Calculated properties

- fluorinated (1̄11) face of monoclinic-phase HfO₂ carrying 18.3 fluorine atoms per square nanometer, O atom (bonded to O and 3 Hf of the surface) of adsorbed atomic O, adsorbate coverage of 0.76 per nm²: r2SCAN on r2SCAN+rVV10 geometries (remark: the surface is metastable, as it has a lower form; a bond of the surface opens) Bader charge on O in the ground state -0.66 e
- H–Ge(100)(2×1) with one Ge–H bond per dimer atom, O atom (in Cl2MoO2; bonded to Mo) of reacted MoO2Cl2 (inserted into a surface Ge-Ge bond), adsorbate coverage of 0.78 per nm²: r2SCAN on r2SCAN+rVV10 geometries (remark: other products may be lower; less sure, as electrons probably drifted into a level that the hole pulls down) Q_Bader of O (final state, incl. core-hole charge) -0.51 e, extra electrons in the adsorbate's Bader volumes with the core hole relative to the ground state (overestimate of charge transfer) 0.52
- α-cristobalite SiO2(101) with 4.9 single silanols per nm², surface O atom (bonded to Si, and to Sr of the adsorbate; 0.3 Å below the adsorbate-free surface's top heavy atom) beside reacted Sr(C5Me5)2 (split into C10H15Sr (on O) and C10H16 (with H from the slab, with no bond to the surface)), coverage 0.61 per nm²: r2SCAN on r2SCAN+rVV10 geometries (remark: other products may be lower) Bader charge on O in the ground state -1.58 e, Q_Bader of O (final state, incl. core-hole charge) -0.87 e
- hydroxylated anatase TiO₂ (001) facet with 4.7 singly coordinated OH groups per nm², surface O atom (bonded to H and 2 Ti; 1.1 Å below the adsorbate-free surface's top heavy atom) beside intact adsorbed ClF3, adsorbate coverage of 0.78 per nm²: r2SCAN on r2SCAN+rVV10 geometries (remark: the real surface's full reconstruction is left out; partly dissociated, with a bond stretched by over 18%) Bader charge on O in the ground state -1.25 e, Q_Bader of O (final state, incl. core-hole charge) -0.96 e
- hydroxylated α-Al₂O₃(0001) surface with 15.3 bridging OH groups per nm², O atom (in C4H10AlO4; bonded to C and O; accepting an H bond from O) of the adsorbed product of the step O-AlMe(OiPr)* + O3 → O-Al(OiPr)(OOOMe)* (earlier: AlMe2(OiPr) monomer binds at O-H and loses Me as CH4), adsorbate coverage of 0.73 per nm²: r2SCAN on r2SCAN+rVV10 geometries (remark: the product may have lower forms; less sure, as electrons probably drifted into a level that the hole pulls down) Q_Bader of O (final state, incl. core-hole charge) -0.39 e, extra electrons in the adsorbate's Bader volumes with the core hole relative to the ground state (overestimate of charge transfer) 0.11
- am-InGaZnO₄ with a surface OH concentration of 6.9 per nm², surface O atom (bonded to H and In, and to Ga of the adsorbate; donating an H bond to O; 2.0 Å below the adsorbate-free surface's top heavy atom) beside the adsorbed product of the step O-H* + O-GaEt2* → (O)2GaEt* + C2H6 (earlier: GaEt3 binds at O-H and loses Et as C2H6), adsorbate coverage of 0.86 per nm²: r2SCAN on r2SCAN+rVV10 geometries (remark: one small patch, and a learned potential made the glass; the surface is metastable, as it has a lower form; the product may have lower forms) Bader charge on O in the ground state -1.36 e, Q_Bader of O (final state, incl. core-hole charge) -0.90 e
- clean (1̄11)-oriented monoclinic ZrO₂ surface, surface O atom (bonded to 3 Zr, and to Zn of the adsorbate; 0.6 Å below the adsorbate-free surface's top heavy atom) beside intact adsorbed ZnEt2, adsorbate coverage of 0.75 per nm²: r2SCAN on r2SCAN+rVV10 geometries Bader charge on O in the ground state -1.35 e, Q_Bader of O (final state, incl. core-hole charge) -0.84 e
- HfZrO4 (Pc), Y on Zr's site next to Y on Zr's site, polar orthorhombic phase, Hf and Zr in alternate (001) planes, charge 0: r²SCAN Bader atomic charge at a single O site (distance to defect centre: 1.1 Å) -1.35 e, Bader atomic charge at a single O site (distance to defect centre: 1.9 Å) -1.34 e, Bader atomic charge at a single O site (distance to defect centre: 2.4 Å) -1.33 e, 2-atom average of the O net atomic charge (Bader) at 2.8 Å from the defect center -1.35 e, Bader atomic charge at a single O site (distance to defect centre: 3.0 Å) -0.75 e, Bader atomic charge at a single Hf site (distance to defect centre: 3.1 Å) 2.65 e